Simulation summary

C_Si at the coincidence-site-lattice interface between Si-terminated NiSi₂(111) and Ti-terminated TiN(111), one solute per 0.88 nm² of interface, lattice-matched at 7:12 surface cells with a 10.9° twist, mismatch strain of -2.8% and -2.8% taken up by TiN
functional: RPBE
remark: not checked against measurements; an idealized interface, with no sites tried inside the TiN
segregation energy from its most stable form, off the lattice sites beside an empty Si site, in bulk NiSi2 (negative if bound) (most stable site): -1.98 eV